First-principles data

| formula | system | functional | remark | result |
|---|---|---|---|---|
| gaseous RuO2F2 | name: difluorodioxoruthenium | binary-encounter-Bethe (BEB) theory on Hartree-Fock orbitals with an ωB97M-V threshold | not checked against measurements; its ionization threshold is unsure; Hartree-Fock's electronic state may differ from DFT's | total electron ionization (EI) cross-section maximum 7.83 Å²; electron energy E_max at peak ionization cross section 115 eV |
| gaseous Nb(OH)4 | name: tetrahydroxoniobium | binary-encounter-Bethe (BEB) theory on Hartree-Fock orbitals with an ωB97M-V threshold | not checked against measurements; Hartree-Fock's electronic state may differ from DFT's | total electron ionization (EI) cross-section maximum 11.3 Å²; electron energy E_max at peak ionization cross section 94 eV |
| gaseous Al(OiPr)2 | name: diisopropoxoaluminium | binary-encounter-Bethe (BEB) theory on Hartree-Fock orbitals with an ωB97M-V threshold | not checked against measurements | total electron ionization (EI) cross-section maximum 21.2 Å²; electron energy E_max at peak ionization cross section 78 eV |
| gaseous dioxane | name: 1,4-dioxane | binary-encounter-Bethe (BEB) theory on Hartree-Fock orbitals with an ωB97M-V threshold | - | total electron ionization (EI) cross-section maximum 12.4 Å² |
| gaseous PdCp(NH2) | name: amido(cyclopentadienyl)palladium | binary-encounter-Bethe (BEB) theory on Hartree-Fock orbitals with an ωB97M-V threshold | not checked against measurements; Hartree-Fock's electronic state may differ from DFT's | total electron ionization (EI) cross-section maximum 18.6 Å²; electron energy E_max at peak ionization cross section 78 eV |
| gaseous TeF4 | name: tellurium tetrafluoride | binary-encounter-Bethe (BEB) theory on Hartree-Fock orbitals with an ωB97M-V threshold | not checked against measurements | total electron ionization (EI) cross-section maximum 6.96 Å²; electron energy E_max at peak ionization cross section 115 eV |
| gaseous InMe2(OiPr) | name: isopropoxodimethylindium | binary-encounter-Bethe (BEB) theory on Hartree-Fock orbitals with an ωB97M-V threshold | not checked against measurements | total electron ionization (EI) cross-section maximum 19.5 Å²; electron energy E_max at peak ionization cross section 78 eV |
| gaseous Al(OH)2 | name: dihydroxoaluminium | binary-encounter-Bethe (BEB) theory on Hartree-Fock orbitals with an ωB97M-V threshold | not checked against measurements | total electron ionization (EI) cross-section maximum 6.32 Å²; electron energy E_max at peak ionization cross section 80 eV |
| gaseous Ni(OAc)2 | name: bis(acetato)nickel | binary-encounter-Bethe (BEB) theory on Hartree-Fock orbitals with an ωB97M-V threshold | not checked against measurements; Hartree-Fock's electronic state may differ from DFT's; a ground state's spin is unsure | total electron ionization (EI) cross-section maximum 16.0 Å²; electron energy E_max at peak ionization cross section 98 eV |
| gaseous AsH2(NHMe) | name: (methylamino)arsine | binary-encounter-Bethe (BEB) theory on Hartree-Fock orbitals with an ωB97M-V threshold | not checked against measurements | total electron ionization (EI) cross-section maximum 9.92 Å²; electron energy E_max at peak ionization cross section 68 eV |
| gaseous SnEtCl3 | name: trichloro(ethyl)tin | binary-encounter-Bethe (BEB) theory on Hartree-Fock orbitals with an ωB97M-V threshold | not checked against measurements | total electron ionization (EI) cross-section maximum 17.4 Å²; electron energy E_max at peak ionization cross section 71 eV |
| gaseous SnH(NH2)2 | name: diamidohydridotin | binary-encounter-Bethe (BEB) theory on Hartree-Fock orbitals with an ωB97M-V threshold | not checked against measurements | total electron ionization (EI) cross-section maximum 9.56 Å²; electron energy E_max at peak ionization cross section 68 eV |
| gaseous SnCl3Br | name: bromotrichlorotin | binary-encounter-Bethe (BEB) theory on Hartree-Fock orbitals with an ωB97M-V threshold | not checked against measurements | total electron ionization (EI) cross-section maximum 15.7 Å²; electron energy E_max at peak ionization cross section 68 eV |
| gaseous ZrCl2(OiPr) | name: dichloro(isopropoxo)zirconium | binary-encounter-Bethe (BEB) theory on Hartree-Fock orbitals with an ωB97M-V threshold | not checked against measurements; Hartree-Fock's electronic state may differ from DFT's | total electron ionization (EI) cross-section maximum 19.2 Å²; electron energy E_max at peak ionization cross section 76 eV |
| gaseous ZrCl2(OH) | name: dichloro(hydroxo)zirconium | binary-encounter-Bethe (BEB) theory on Hartree-Fock orbitals with an ωB97M-V threshold | not checked against measurements; Hartree-Fock's electronic state may differ from DFT's | total electron ionization (EI) cross-section maximum 12.1 Å²; electron energy E_max at peak ionization cross section 74 eV |
| gaseous Rh(MeCp)(CO) | name: carbonyl(methylcyclopentadienyl)rhodium | binary-encounter-Bethe (BEB) theory on Hartree-Fock orbitals with an ωB97M-V threshold | not checked against measurements; Hartree-Fock's electronic state may differ from DFT's; a ground state's spin is unsure | total electron ionization (EI) cross-section maximum 21.5 Å²; electron energy E_max at peak ionization cross section 78 eV |